DFT results

According to PBE0-D3(BJ)//ωB97X-D3(BJ), the process SF5Br(g) + e⁻ → SF5(g) + Br⁺(g) + 2e⁻ (remark: not checked against measurements) has a thermochemical threshold energy at 0 K of 13.55 eV.
At the transition-state theory with Eckart tunneling on ωB97M-V//ωB97X-D3(BJ) level, the gas-phase reaction Hf(CH3O)3Cp + Si(OH)(CH3)(OSiH3)2 → Hf(OSi(CH3)(OSiH3)2)(CH3O)3 + CpH (second reactant: a molecular model of a silanol beside a methyl; surface modeled: a low-k organosilicate) (remark: not checked against measurements; another of the model's groups binds in the highest saddle, which may lie too low) shows a log10 of the reaction probability per collision (100 °C, high-pressure limit) of -12.0, a log10 of the reaction probability per collision (200 °C, high-pressure limit) of -11.4, a log10 of the reaction probability per collision (300 °C, high-pressure limit) of -11.0 and a log10 of the reaction probability per collision (400 °C, high-pressure limit) of -10.7.
At the PBEsol on rescaled r2SCAN geometries level, Br at a vacancy trap site in tungsten (Im-3m) (remark: not checked against measurements; the small cell strains the interstitial, raising its energy) shows a log10 of the vacancies per host atom needed to trap half of the Br (100 °C) of -136.6, a log10 of the vacancies per host atom needed to trap half of the Br (400 °C) of -76.0 and a log10 of the vacancies per host atom needed to trap half of the Br (800 °C) of -47.9.
According to rev-vdW-DF2, the band of the O-H stretch of OH bonded to Mo (one mode per cell) at the reacting site after the step O-MoF5* + H2O → O-MoF4(OH)* + HF (earlier: MoF6 binds at O-H and loses F as HF) on hydroxylated α-Al2O3(0001), with 15.3 bridging OH per nm² (1.4 nm² cell) (remark: the product may have lower forms) has a mean length of the stretching bonds of 0.977 Å.
According to DFT (r2SCAN), an O atom (bonded to 2 In, 1 Ga and 1 Zn; 3.86 Å from the defect) at interstitial H (charge -1; as a hydroxyl; nearest metals Ga at 2.4 Å, In at 2.6 Å, In at 2.6 Å, In at 2.6 Å and In at 2.9 Å) in a-InGaZnO (In:Ga:Zn = 2:2:1) (remark: such values missed their lab check; a learned potential made the glass; it may ionize in a larger cell; metals trap two of the electrons, and in HSE06 such forms are almost never as stable as charge +1) has a quadrupole coupling C_Q of ¹⁷O of 2.08 MHz and a field-gradient asymmetry η of 0.49.
At the DFT (r2SCAN) level, the Σ59 (553)[1-10] symmetric tilt grain boundary in rock-salt HfN (remark: not checked against measurements; a lower structure may exist; may depend on the cell's size) shows a work of separation to the crystal's plain, relaxed faces of 3.15 J/m².
At the ωB97M-V/SMD//B3LYP-D4 with no outer waters and a literature proton hydration energy level, the aqueous equilibrium [Pd(C3H4N2)(H2O)3]²⁺ ⇌ [Pd(C3H4N2)(OH)(H2O)2]⁺ + H⁺ (ligand, in any protonation state: pyrazole) (remark: this method missed its lab check; the method's mean absolute error on like measurements is 4.1 log units) shows a pKa at 25 °C of -1.9 and a standard Gibbs energy of reaction at 25 °C of -11.0 kJ/mol.
According to RPBE ΔSCF on r2SCAN+rVV10 geometries, an N atom (in C6H18N3Sn; bonded to 2 C and Sn, and to Rh of the surface; one of 2 alike) of reacted Sn(NMe2)4 (split into C6H18N3Sn (on Rh) and C2H6N (on Rh)) on pristine rhodium (111) substrate (coverage 1.01 per nm²) (remark: its lab check passed, but had no case like this; other products may be lower) has a core-level N 1s binding energy (from the Fermi level, calibrated to one measured line) of 398.36 eV.
According to RPBE//rev-vdW-DF2, AlH2F(ads) → AlHF(ads) + H(ads) on Al-terminated RuAl(100) (remark: this method puts whole depositions too far uphill) has a reaction energy (each species adsorbed separately) of 0.46 eV.
At the TASK on r2SCAN geometries level, Bi-substituted Si (Fd-3m, dopant site fraction 3.12%, dopant density 1.5×10²¹ cm⁻³) (periodic array of neutral dopants, at the undoped r2SCAN lattice, no spin-orbit coupling) (remark: not checked against measurements) shows a band velocity relative to the undoped band's (corrected for the array's band folding, at the Fermi surface) of 1.02, a spectral weight kept by the unfolded band (at the Fermi surface) of 87 %, a share of the band on Bi (at the Fermi surface) of 9.2 % and a share of the band on the replaced atom before doping (at the Fermi surface) of 3.1 %.
At the PBEsol on r2SCAN geometries level, dissolved Al in W2C (P-31m) (rich limits set by the pure elements or spontaneous vacancies, ignoring other compounds) (remark: the same calculation in r2SCAN missed its lab check) shows an equilibrium activation energy of diffusion by W vacancies, from its most stable site (W-rich) of 4.56 eV and an equilibrium activation energy of diffusion by W vacancies, from its most stable site (C-rich) of 4.45 eV.
According to HISS, interstitial H in amorphous Ga-Zn oxide (Ga:Zn = 1:2) (156-atom sample no. 4, Fermi level at the conduction band minimum, against ½H2) (remark: a learned potential made the glass; the activation energy is too high, to judge by measurements) has a lowest formation energy plus long-range migration barrier (charge +1) of 1.11 eV.
At the r2SCAN+rVV10 level, the reaction ZnI* + F* → Zn vacancy + ZnFI(g) at a top Zn atom (originally bonded to 4 F and 1 O) on fluorinated w-ZnO(10-10) (11.9 F/nm²) (1.34 nm² cell) (remark: not checked against measurements; the surface is metastable, as it has a lower form) shows a desorption energy of the etch product of 2.71 eV.
At the PBE0-D3(BJ)//ωB97X-D3(BJ) level, the gas-phase dissociative ionization e⁻ + ZnMe(OiPr) → ZnMe⁺ + OiPr + 2 e⁻ (remark: not checked against measurements) shows a thermochemical threshold energy at 0 K of 10.92 eV.
At the transition-state theory on ωB97M-V//r2SCAN+rVV10 level, the reaction N-H* + Hf(NMe2)4 → N-Hf(NMe2)3* + HNMe2 (Hf(NMe2)4 = tetrakis(dimethylamido)hafnium) at a full inhibitor layer of trichloro(propyl)silane (bound by Si(nPr)Cl3 + H* → SiC3H7Cl2* + HCl; 2.6 per nm²), less one molecule per cell, on a-Si3N4 slab terminated by NH2 (4.3 nm⁻²) and NH (4.3 nm⁻²) (1.16 nm² cell, gas at 10 Pa) (remark: not checked against measurements; its edge-sharing tetrahedra may be unusually reactive; one patch of a glass that a learned potential made; the slab has a lower form; with estimated vibrations) shows a log10 of the net rate per site in s⁻¹, ignoring competing reactions (150 °C) of -11.7, a log10 of the net rate per site in s⁻¹, ignoring competing reactions (250 °C) of -10.8 and a log10 of the net rate per site in s⁻¹, ignoring competing reactions (350 °C) of -10.1.
At the HSE06 on r2SCAN geometries level, a Ga atom (bonded to 4 O; 3.58 Å from the defect) at an O vacancy holding two H (charge +2; as one H on metal and a hydroxyl; the missing O was bonded to 1 Ga and 3 Zn; nearest metals Ga at 1.8 Å, Zn at 2.1 Å, Zn at 2.3 Å, Zn at 2.8 Å and Zn at 3.3 Å) in a-InGaZnO (In:Ga:Zn = 1:3:6) (remark: such values missed their lab check; a learned potential made the glass; the structure isn't a minimum in HSE06) shows a quadrupole coupling C_Q of ⁷¹Ga of -15.5 MHz.